First-principles data

Calculations on hexagonal Al5W intermetallic [P6322] (0.2 atomic percent excess tungsten) with PBEsol + dilute-defect thermodynamics (remark: the same calculation in r2SCAN missed its lab check on diffusion in compounds; a lower path may exist; may depend on the cell's size) yield an Ea,eff for W_i-mediated diffusion along [001] at 300 °C (formation + migration) of 5.65 eV.